DFT results

At the PBEsol (partly with r²SCAN force constants) + T-matrix and Boltzmann transport level, Ir incorporated on the C sublattice in 3C-SiC (space group F-43m) (1E20 defects/cc, defect charge +1, free-carrier scattering off) (remark: the same calculation in r2SCAN missed its lab check on dopants that give free carriers; the defect's scattering is probably a little low; from a small supercell, whose images affect the defect strongly) shows a lattice thermal conductivity reduction at 300 K of 67 % and an additional thermal resistivity at 300 K of 4.3 m K/kW.